Computed values

We ran PET-OMAD-S (machine-learned potential) on CaSnN₂ (R-3m) and found that its C44 is 83.48 GPa, its Poisson's ratio from the Hill-averaged bulk and shear moduli is 0.241, its longitudinal sound velocity v_l (polycrystalline) is 6.744 km s⁻¹, its shear sound speed (polycrystalline) is 3.941 km s⁻¹ and its Θ_D (elastic) is 554.7 K.